{"compound": "BaSnO₂", "space_group": "No. 99", "system": "In_Ba, In doping level: 12.5%", "method": "GGA-PBEsol", "unit-cell parameter a [angstrom]": 4.121, "lattice constant c [angstrom]": 4.361, "doped-site bond distance d_avg, averaged over the 4 nearest neighbours [angstrom]": 2.242, "ΔV_atom/V_atom [%]": 2.365}
{"compound": "Ga₃NAs₂", "space_group": "No. 44", "system": "(100) surface, 5.6 Å thin film", "method": "PW91", "calculated energy band gap [eV]": 0.65}
{"compound": "FeB-type zirconium monogermanide", "system": "(100) surface, 14.2 Å thin film", "method": "AM05", "DOS within ~0.2 eV of E_F [states/eV per atom]": 0.511}
{"compound": "ScRu", "system": "(110)-oriented film, t ≈ 9 Å, outermost Sc atoms replaced with Zr", "method": "GGA-PBE", "remark": "doubtful: the average over energy may be far from the value at the Fermi level itself, and can even change the other way", "DOS within ~0.2 eV of E_F [states/eV per atom]": 0.991}
{"compound": "Fe₃Ni₂", "space_group": "No. 12", "method": "PET-OMat-S (machine-learned potential)", "lowest q = 0 optical phonon frequency ν_opt (minus sign if imaginary) [cm^-1]": 60.95}
{"compound": "NbReGe₄", "space_group": "No. 12", "system": "(100) surface, 8.3 Å thin film", "method": "GGA-PBEsol", "average nearest-neighbour interatomic distance [angstrom]": 2.653, "vertical distance between the film's topmost and bottommost nuclei [angstrom]": 6.984, "minimum nearest-neighbour distance [angstrom]": 2.606}
{"compound": "ordered Sn₀.₂₅Ge₀.₂₅Si₀.₅O₂", "space_group": "No. 71", "method": "rSCAN", "volume [A^3/atom]": 9.2}
{"compound": "HfPdSi", "space_group": "No. 62", "system": "(010) surface, 5.8 Å thin film", "method": "GGA-PBE", "average nearest-neighbour interatomic distance [angstrom]": 2.553, "vertical distance between the film's topmost and bottommost nuclei [angstrom]": 4.076, "minimum nearest-neighbour distance [angstrom]": 2.391}
{"compound": "GeSe₂ (germanium(IV) selenide)", "space_group": "No. 122", "system": "(110) surface, 8.6 Å thin film", "method": "DFT-LDA", "electron affinity (EA) [eV]": 4.67}
{"compound": "YGaO₃", "space_group": "No. 161", "method": "r²SCAN", "aggregate compressional wave velocity V_P [km/s]": 6.450, "polycrystalline shear wave velocity [km/s]": 3.541, "Debye temperature from elastic constants [K]": 525.4}
{"compound": "ordered Hf₀.₈Zr₀.₂Se₂", "space_group": "No. 12", "method": "r2SCAN+D3(BJ)", "calculated lowest direct band-gap energy E_dir [eV]": 0.760}
{"compound": "In₂PN", "space_group": "No. 115", "method": "GGA-PBE", "B_0 [GPa]": 81}
{"compound": "ordered Cd₀.₅Zn₀.₅S", "space_group": "No. 156", "system": "(11-20) surface, 3.9 Å thin film", "method": "PBE+D4", "electron affinity (EA) [eV]": 3.52}
{"compound": "AgCrS₂ (silver chromium disulfide)", "space_group": "No. 160", "system": "(11-20) surface, 5.3 Å thin film", "method": "r²SCAN", "calculated energy band gap [eV]": 0.00}
{"compound": "L11 NiCu", "space_group": "No. 166", "system": "Li_Ni, Li doping level: 6.25%", "method": "GGA-PBEsol", "remark": "doubtful", "DOS within ~0.4 eV of E_F [states/eV per atom]": 0.862, "spin polarisation near the Fermi level [%]": -15.19, "total magnetization of the cell [Bohr magnetons]": 2.176, "maximum spin magnetic moment on a single atom [Bohr magnetons]": 0.187}
{"compound": "MgSnAs₂", "space_group": "No. 160", "system": "Cu_Mg, substitution level 1/7", "method": "GGA-PBEsol", "DOS within ~0.4 eV of E_F [states/eV per atom]": 0.209}
{"compound": "ordered Sn₀.₂₅Ge₀.₅Si₀.₂₅O₂", "space_group": "No. 6", "method": "HSE", "calculated energy band gap [eV]": 3.69}
{"compound": "monoclinic hafnium(IV) oxide", "space_group": "No. 14", "system": "(001) surface, 10.5 Å thin film", "experimental value": "HfO2 (phase not stated): electron affinity 2.5 eV", "method": "HSE", "remark": "doubtful: the cells may differ in a second way, such as a distortion that only some of them made, so their differences needn't come from the stated change", "electron affinity (EA) [eV]": 2.48}
{"compound": "In₃Sb₃SeS₅Te₃", "system": "nanosheet", "method": "PET-MAD-S 1.6 (machine-learned potential)", "remark": "doubtful: the cell and its end members may not have kept one structure", "mixing energy relative to isostructural InSbSe₂Te and InSbS₂Te sheets [meV/atom]": 2.618}
{"compound": "ordered Cd₀.₅Zn₀.₅Se", "space_group": "No. 156", "method": "vdW-DF2", "volume [A^3/atom]": 29.5}
{"compound": "PtAu", "space_group": "No. 187", "system": "(11-20) surface, 7.0 Å thin film", "method": "GGA-PBEsol", "average nearest-neighbour interatomic distance [angstrom]": 2.654, "vertical distance between the film's topmost and bottommost nuclei [angstrom]": 5.619, "minimum nearest-neighbour distance [angstrom]": 2.556}
{"compound": "zinc-blende scandium(III) nitride", "system": "Mg_Sc, Mg doping level: 3.7%", "method": "GGA-PBEsol", "total magnetization of the cell [Bohr magnetons]": 0.990, "maximum spin magnetic moment on a single atom [Bohr magnetons]": 0.065}
{"compound": "ordered SnS₁.₅Se₀.₅", "system": "nanosheet", "method": "HSE", "electron affinity (EA) [eV]": 5.01}
{"compound": "HfZrTi2Se8", "space_group": "Pmm2", "system": "Al substituting for Ti (site 1 of 2), 1 in 4", "method": "r²SCAN", "remark": "doubtful: it includes the strain energy of another functional's geometry", "energy of substitution [eV]": 1.80}
{"compound": "GaPO4", "space_group": "I-4", "system": "(100) surface, 7.4 Å film", "method": "HSE", "ionization energy [eV]": 9.82}
{"compound": "MoGeSi", "space_group": "No. 107", "method": "PET-OMat-S (machine-learned potential)", "elastic tensor component C44 [GPa]": 146.4}
{"compound": "HfZrTiN₃", "space_group": "No. 44", "system": "(010) surface, 8.9 Å thin film", "method": "GGA-PBE", "remark": "doubtful: it includes the strain energy of another functional's geometry", "surface energy σ [J/m2]": 1.38}
{"compound": "CrPAs", "space_group": "No. 12", "system": "(100) surface, 3.6 Å thin film", "method": "GGA-PBEsol", "remark": "doubtful", "average nearest-neighbour interatomic distance [angstrom]": 2.318, "vertical distance between the film's topmost and bottommost nuclei [angstrom]": 2.153, "minimum nearest-neighbour distance [angstrom]": 2.273}
{"compound": "ordered SnS₁.₇₅Se₀.₂₅", "space_group": "No. 160", "system": "Cl_S (site 2 of 3), substitution level 1/14", "method": "DFT-LDA", "energy of substitution [eV]": -0.58}
{"compound": "SnGe₂STe₂", "space_group": "No. 8", "system": "(010) surface, 8.4 Å thin film", "method": "r²SCAN", "calculated lowest direct band-gap energy E_dir [eV]": 1.208}
{"compound": "CoFe", "space_group": "No. 65", "system": "(010) surface, 8.0 Å thin film", "method": "EAM (force field)", "surface energy σ [J/m2]": 1.78}
{"compound": "Ru₂Rh", "space_group": "No. 15", "system": "(001) surface, 4.2 Å thin film", "method": "r²SCAN", "calculated energy band gap [eV]": 0.00}